Simulation summary

formula; space group; system; functional; ionization potential [eV]
NiMn4O8; C2/m; (100) surface, ending in 2 O over Mn, from the bulk band edges; HSE06; 7.34